We ran PBEsol on Zn$_{6}$S$_{2}$Se$_{3}$Te (space group #8) (-1.2% uniaxial strain along [010]) and found that its m$_{e}$* is 0.11 mₑ.

When GaIn3O6 (space group Cm) (+1.6% biaxial strain in the (001) plane) is calculated with PBE, the m$_{e}$* is 0.17 mₑ.

When a nanosheet of Ge$_{2}$PBr (-1.2% uniaxial strain along a shortest lattice vector) is calculated with PBE, the m$_{e}$* is 0.52 mₑ.

When Na3In2Cl5 (space group C2/m) is calculated with AM05 (remark: doubtful), the m$_{e}$* is 0.73 mₑ.

We ran LAK on NaIO2H2 (space group Cmcm) (remark: doubtful) and found that its m$_{e}$* is 0.67 mₑ.

When TaNbSb$_{2}$O$_{10}$ (space group #6) is calculated with PBEsol+U, the m$_{e}$* is 0.52 mₑ.

When WMoS2Se2 (space group Cm) (+1.2% uniaxial strain along [001]) is calculated with GFN1-xTB (tight binding) (remark: doubtful: it relaxed to a cell whose proportions differ from the given one's by over 8%), the m$_{e}$* is 1.08 mₑ.

We ran optB88-vdW on TiSiO$_{4}$ (space group #5) and found that its m$_{e}$* is 2.48 mₑ.

When CaHgC$_{2}$O$_{6}$ (space group #148) is calculated with r2SCAN, the m$_{e}$* is 0.90 mₑ.

When Zn3SSe2 (space group Cmc21) (-4.5% biaxial strain in the (100) plane) is calculated with PBEsol, the m$_{e}$* is 0.13 mₑ.

We ran LDA on rutile HfO$_{2}$ (+1.6% biaxial strain in the (001) plane) and found that its m$_{e}$* is 0.70 mₑ.

We ran LDA on Tl$_{3}$AsSe$_{2}$S (space group #8) (+2.25% biaxial strain in the (001) plane) (remark: doubtful: the gap is so narrow that the bands may be inverted) and found that its m$_{e}$* is 0.26 mₑ.